Calculated properties

According to r2SCAN+D3(BJ), SrBi2O4 (C2/m, No. 12) has a volume of 17.9 Å³ per atom.
According to r²SCAN, Pd2NiIn (P4/mmm, No. 123) has a volume of 15.0 Å³ per atom.
According to N12, CrCo3S6 (R-3, No. 148) has a density of states within about 0.2 eV of the Fermi level of 0.445 states/eV per atom, a spin polarisation near the Fermi level of -39.02 % and a largest spin moment on one atom of 0.878 μB.
At the r²SCAN level, HMnOF (Cmc2_1, No. 36) shows a density of 3.379 g/cm³, a mean distance to the nearest neighbour of 1.440 Å, a lattice constant a of 3.287 Å, a lattice constant b of 5.697 Å, a lattice constant c of 9.549 Å and a mean distance from the F site to its 6 nearest neighbours of 2.317 Å.
According to optB86b-vdW, NbSTe (Cm, No. 8) (remark: doubtful: the average over energy may be far from the value at the Fermi level itself, and can even change the other way) has a density of states within about 0.4 eV of the Fermi level of 0.720 states/eV per atom.
At the optB88-vdW level, Ag2Li2MoO4 (C2/m) shows a density of states within about 0.2 eV of the Fermi level of 0.121 states/eV per atom.
At the PET-OMat-S (machine-learned potential) level, YS (P63/mmc) (started as wurtzite) shows an energy relative to the rocksalt structure of 231.9 meV/atom.
According to B3PW91, C12H18Cd2Cl4N6Se2 (P-1, No. 2) has a calculated smallest direct gap of 4.062 eV.
At the SevenNet-0 (machine-learned potential) level, Cs2Sr2AsSb (P4mm, No. 99) (remark: doubtful: it relaxed to a cell whose proportions differ from the given one's by over 8%) shows a lowest optical phonon at the zone centre (negative if imaginary) of 41.57 cm⁻¹.
At the HSE12s level, RbCuMnTe2 (I-4m2, No. 119) (under uniaxial strain of -1.2% in the [001] direction) shows a largest spin moment on one atom of 4.540 μB.
According to PBEsol+DMFT, Ti2InN MAX phase (-0.8% isotropic strain within the (10-10) plane) has a largest lasting moment of a d shell in the paramagnet of 0.107 μB, a largest instantaneous moment of a d shell of 1.562 μB and a mass enhancement of the quasiparticles of 1.208.
According to PET-OMat-S (machine-learned potential), Mg4In3Cd (P4/mmm, No. 123) (remark: doubtful: it relaxed to a cell whose proportions differ from the given one's by over 8%) has a shear modulus (Hill average) of 10.91 GPa, a Young's modulus (Hill average) of 30.03 GPa, an elastic constant C11 of 50.06 GPa, an elastic constant C12 of 32.92 GPa, an elastic constant C13 of 35.57 GPa and an elastic constant C33 of 56.86 GPa.